SrCaAu2As2 [P63/mmc] | G0W0 from HSE06 with spin-orbit coupling | class margin from G₀W₀ quasiparticle energies: 0.02 eV
KHf2V3O12 [R-3c] | G0W0 with the Bethe-Salpeter equation (from r²SCAN) | lowest direct exciton energy (G0W0+BSE): 3.85 eV | theoretical exciton binding energy included in the optical gap: 1.51 eV
MnFe [Pnma] | DFT-PBEsol | magnetic moment: 0.00 μB per atom
TiRu3B2 [P6_3/mcm] | DFT (r2SCAN) | volumetric mass density: 8.55 g/cm³ | ΔE vs. competing phases: 222 meV per atom | cohesive energy (E_coh): 6.33 eV per atom | N(EF): 0.65 per eV per atom